Crystal, Symmetry, Case, Theory, Result
MoSeTe, "P6₃mc, No. 186", "Bi replacing Te, 1 in 8", rev-vdW-DF2, lattice constant a 3.419 Å; lattice constant c 13.43 Å; mean distance from the doped site to its 3 nearest neighbours 2.891 Å; change in volume per atom -0.302 %
TiCoGe, P31m, -, DFT (PBE), lattice constant a 6.179 Å; lattice constant c 3.751 Å
MoWS₄, "P6̄m2, No. 187", "vanadium replacing Mo, 25% V", PBE+D3(BJ), lattice constant a 3.157 Å; lattice constant c 11.94 Å; mean distance from the doped site to its 6 nearest neighbours 2.344 Å; change in volume per atom -1.144 %
BiSb₅Te₆, "P3m1, No. 156", "S replacing Te (site 1 of 6), 1 in 18", PBE+D3(BJ), lattice constant a 4.291 Å; lattice constant c 23.44 Å; mean distance from the doped site to its 3 nearest neighbours 2.707 Å; change in volume per atom -0.971 %